{"compound": "Ba6O5", "space_group": "No. 12", "method": "r2SCAN meta-GGA", "remark": "the magnetic order is undecided", "net magnetic moment [μB/atom]": 0.1}
{"compound": "Ca4SiAs", "space_group": "No. 123", "method": "r2SCAN+rVV10", "net magnetic moment [μB/atom]": 0.0}
{"compound": "Sc2Ho3S7", "space_group": "No. 8", "method": "r2SCAN meta-GGA", "remark": "4f moments left out", "net magnetic moment [μB/atom]": 0.0}
{"compound": "huntite-type ErAl3B4O12", "method": "r2SCAN meta-GGA", "remark": "4f moments left out", "net magnetic moment [μB/atom]": 0.0}
{"compound": "CaSr4O5", "space_group": "No. 166", "method": "PBE0", "net magnetic moment [μB/atom]": 0.0}
{"compound": "Cu5Na2Ge4O14", "space_group": "No. 2", "method": "r2SCAN+U", "net magnetic moment [μB/atom]": 0.0}
{"compound": "NbBa2N3", "space_group": "No. 15", "method": "r2SCAN meta-GGA", "net magnetic moment [μB/atom]": 0.0}
{"compound": "LiNaAs2S4", "space_group": "No. 1", "method": "r2SCAN+rVV10", "net magnetic moment [μB/atom]": 0.0}